DFT results

* Ir6Zn3ZrAl2 in Immm: BLYP electronic density of states near the Fermi level (within about 0.4 eV) 0.263 states/eV per atom, formation energy referenced to the Fm-3m phases of Ir2ZnAl and Ir2ZnZr -10.93 meV per atom
* Ca5Mg in P4/mmm, #123: OFR2 electronic density of states near the Fermi level (within about 0.4 eV) 1.036 states/eV per atom
* Ca3MgRh4N4 in I4/mmm: hybrid DFT (HSE06) electronic density of states near the Fermi level (within about 0.4 eV) 0.322 states/eV per atom, arithmetic mean of the Voigt and Reuss shear moduli 55.30 GPa, Young's modulus E in the Hill approximation 143.2 GPa, highest zone-center phonon frequency of the computed cell 842.2 cm⁻¹, formation energy referenced to the P4/mmm phases of CaRhN and MgRhN 46.68 meV per atom, VRH Poisson's ratio 0.295
* Zr5TaAl3C3 in Cm, #8: DFT (r2SCAN) electronic density of states near the Fermi level (within about 0.4 eV) 0.406 states/eV per atom, highest zone-center phonon frequency of the computed cell 630.0 cm⁻¹, formation energy referenced to the R3m phases of Zr2AlC and Ta2AlC -10.50 meV per atom
* Nb9Fe2Ru in C2/m, #12: MS-B86bl electronic density of states near the Fermi level (within about 0.4 eV) 0.691 states/eV per atom
* YTi2Co2 in Fmmm: LDA+U electronic density of states near the Fermi level (within about 0.4 eV) 0.854 states/eV per atom
* FeCu3Si6N6 in P-31m, #162: r2SCAN-L electronic density of states near the Fermi level (within about 0.4 eV) 0.660 states/eV per atom
* HfZrCo2Cd in C2, #5: hybrid DFT (HSE06) electronic density of states near the Fermi level (within about 0.4 eV) 0.571 states/eV per atom
* WTi5C3N3 in P4mm, on the lattice of HfTi5C3N3: DFT-LDA electronic density of states near the Fermi level (within about 0.4 eV) 0.333 states/eV per atom
* Y6Ge3Se2S in C2/m: WC electronic density of states near the Fermi level (within about 0.4 eV) 0.277 states/eV per atom
* ZrTiAgCu in P4mm, #99: DFT-LDA electronic density of states near the Fermi level (within about 0.4 eV) 0.636 states/eV per atom
* NbPd3 in Fmmm, #69: HSEsol electronic density of states near the Fermi level (within about 0.4 eV) 0.338 states/eV per atom